Simulation summary

rubidium sulfide (Rb2S3) (space group #36), +1% (100) biaxial strain / GLLB-SC / effective mass of electrons: 0.75 mₑ